Simulation summary

Within r²SCAN+rVV10, zb-BBi is found to have an enthalpy of formation of 0.75 eV per atom.
Within r2SCAN, BeP2 (space group P4_12_12) is found to have an enthalpy of formation of -0.38 eV per atom.
Within r2SCAN, K2Ge2TaNbO10 (space group P-1) is found to have an enthalpy of formation of -2.45 eV per atom.
MgAs2I2 (space group R-3m) was studied in rev-vdW-DF2, where its enthalpy of formation equals -0.55 eV per atom.